With r2SCAN meta-GGA, we obtain for a (110)-oriented surface of Cu1 In4 Li1 [I4/mcm] an adsorption energy of the undissociated CO₂ molecule with the r²SCAN meta-GGA of -0.68 eV.
Calculations on a (001)-oriented surface of Cu3Ti-type Cu₃Sn with r2SCAN meta-GGA yield an adsorption energy of the undissociated CO₂ molecule with the r²SCAN meta-GGA of -0.09 eV.
With r2SCAN meta-GGA, we obtain for a (112)-oriented surface of Bi1 Ga1 Ge2 [I-42d] an adsorption energy of the undissociated CO₂ molecule with the r²SCAN meta-GGA of -0.10 eV.
With r2SCAN meta-GGA, we obtain for a (001)-oriented surface of Mg1 Pd2 Sn2 [Pmmn] an adsorption energy of the undissociated CO₂ molecule with the r²SCAN meta-GGA of -1.01 eV.
Calculations on a (211)-oriented surface of Bi1 In1 Ti6 [Pm-3] with r2SCAN meta-GGA yield an adsorption energy of the undissociated CO₂ molecule with the r²SCAN meta-GGA of -3.97 eV.
Calculations on a (101)-oriented surface of K1 Pb4 Se5 [C2/m] with r2SCAN meta-GGA yield an adsorption energy of the undissociated CO₂ molecule with the r²SCAN meta-GGA of -0.24 eV.
With r2SCAN meta-GGA, we obtain for a (111)-oriented surface of Fe1 Ni7 [Fm-3m] an adsorption energy of the undissociated CO₂ molecule with the r²SCAN meta-GGA of -0.17 eV.
With r2SCAN meta-GGA, we obtain for a (112)-oriented surface of Co1 Ga5 Ti1 [P4/mmm] an adsorption energy of the undissociated CO₂ molecule with the r²SCAN meta-GGA of -0.19 eV.
Calculations on a (112)-oriented surface of Ba1 Pt1 Sn3 [I4mm] with r2SCAN meta-GGA yield an adsorption energy of the undissociated CO₂ molecule with the r²SCAN meta-GGA of -0.55 eV.
Calculations on a (40-1)-oriented surface of Cu2 Sn2 Sr1 [C2/m] with r2SCAN meta-GGA yield an adsorption energy of the undissociated CO₂ molecule with the r²SCAN meta-GGA of -0.82 eV.
With r2SCAN meta-GGA, we obtain for the (010) surface of Rb2SnAs2 [Ibam] an adsorption energy of the undissociated CO₂ molecule with the r²SCAN meta-GGA of -0.70 eV.
Calculations on a (10-11)-oriented surface of SnMo₆S₈ Chevrel phase with r2SCAN meta-GGA yield an adsorption energy of the undissociated CO₂ molecule with the r²SCAN meta-GGA of -0.36 eV.
Calculations on a (110)-oriented surface of Ga1 Sb1 with r2SCAN meta-GGA yield an adsorption energy of the undissociated CO₂ molecule with the r²SCAN meta-GGA of -0.15 eV.
Calculations on a (001)-oriented surface of Cu9 Si4 Sr1 [I4/mcm] with r2SCAN meta-GGA yield an adsorption energy of the undissociated CO₂ molecule with the r²SCAN meta-GGA of -0.66 eV.
With r2SCAN meta-GGA, we obtain for a (111)-oriented surface of In2 Pr1 Sn1 [P4/mmm] an adsorption energy of the undissociated CO₂ molecule with the r²SCAN meta-GGA of -0.31 eV.
With r2SCAN meta-GGA, we obtain for a (011)-oriented surface of Ba2 Cu2 Mg1 [Immm] an adsorption energy of the undissociated CO₂ molecule with the r²SCAN meta-GGA of -2.68 eV.
With r2SCAN meta-GGA, we obtain for the (0001) surface of FeNb4S8 [P63/mmc] an adsorption energy of the undissociated CO₂ molecule with the r²SCAN meta-GGA of -0.53 eV.
Calculations on a (110)-oriented surface of La2 Mg1 Si2 [P4/mbm] with r2SCAN meta-GGA yield an adsorption energy of the undissociated CO₂ molecule with the r²SCAN meta-GGA of -2.64 eV.
With r2SCAN meta-GGA, we obtain for a (100)-oriented surface of As12 Rh4 Sr1 [Im-3] an adsorption energy of the undissociated CO₂ molecule with the r²SCAN meta-GGA of -0.42 eV.
Calculations on a (102)-oriented surface of As4 Be1 Ge2 Zn1 [I-42m] with r2SCAN meta-GGA yield an adsorption energy of the undissociated CO₂ molecule with the r²SCAN meta-GGA of -0.17 eV.
Calculations on the (20-1) surface of Ag2Zn2Al [C2/c] with r2SCAN meta-GGA yield an adsorption energy of the undissociated CO₂ molecule with the r²SCAN meta-GGA of -0.47 eV.
Calculations on a (10-14)-oriented surface of As2 Hf1 Sr1 [R-3m] with r2SCAN meta-GGA yield an adsorption energy of the undissociated CO₂ molecule with the r²SCAN meta-GGA of -0.80 eV.
With r2SCAN meta-GGA, we obtain for the (001) surface of tetragonal WSi2 [I4/mmm] an adsorption energy of the undissociated CO₂ molecule with the r²SCAN meta-GGA of -0.99 eV.
Calculations on a (001)-oriented surface of As1 Si1 Ta1 [P4/nmm] with r2SCAN meta-GGA yield an adsorption energy of the undissociated CO₂ molecule with the r²SCAN meta-GGA of -0.10 eV.